Simulation summary

Formula & Case & Theory & Remark & Segregation energy from a substitutional site in bulk Ru (negative if bound) [eV] \\
\hline
S at the Σ13 (31-40)[0001] symmetric tilt grain boundary in hcp Ru & substituting for Ru 0.6 Å from the boundary plane, one solute atom per 0.83 nm² & r²SCAN & this method missed its lab check & -2.41 \\
Zn at the Ru(0001)/TiN(001) coincidence interface & substituting on the most compressed Ru site, one solute atom per 1.01 nm², matched at 16:11 surface cells, rotated by 4.3°, TiN strained by 3.1% and -0.2% & r²SCAN & not checked against measurements; an idealized interface, with no sites tried inside the TiN & -0.44 \\